orthorhombic Cs2 Mg3 S4(001) in Ibam, No. 72 | r2SCAN+rVV10 (remark: may be polar) | γ_surf 1.16 J m-2
VBO4 in I-4 | r2SCAN+rVV10 | volume per atom 13.3 A^3/atom
tetragonal Fe2 O4 Sr1 in I422, No. 97 | r2SCAN+U | area-averaged γ of the equilibrium crystal shape (ECS) 0.42 J m-2 | percentage of total facet area from the dominant form in the equilibrium morphology 65 % | flatness of the equilibrium crystal habit 1 | crystal elongation from the Wulff construction 1.35 | Wulff shape sphericity Ψ 0.86 | E_f of a 5 nm nanoparticle -1.896 eV per atom
Zr7PtB8N2 in P-6m2 | r²SCAN | bulk elastic modulus 232 GPa